compound, case, functional, remark, initial-state Hf 4f binding-energy shift from the perfect crystal (one atom 1.8 Å from the defect's centre) [eV], "initial-state Hf 4f binding-energy shift from the perfect crystal (one atom 2.9 Å from the defect's centre, the lower in value of 2 sorts there) [eV]", "initial-state Hf 4f binding-energy shift from the perfect crystal (one atom 2.9 Å from the defect's centre, the higher in value of 2 sorts there) [eV]", initial-state Hf 4f binding-energy shift from the perfect crystal (one atom 3.1 Å from the defect's centre) [eV], "initial-state Hf 4f binding-energy shift from the perfect crystal (one atom 3.2 Å from the defect's centre, the lower in value of 2 sorts there) [eV]", "initial-state Hf 4f binding-energy shift from the perfect crystal (one atom 3.2 Å from the defect's centre, the higher in value of 2 sorts there) [eV]"
baddeleyite-type hafnium oxide, "complex of fluorine at the oxygen position and sulfur at the oxygen position, charge state -1, at the O site coordinated by 3 Hf at 2.04–2.14 Å", DFT-r2SCAN, "such values missed their lab check, which had only other elements; the frozen core may make Hf's shifts 10 to 20% too large", -0.73, -0.33, 0.21, -0.25, -0.15, 0.18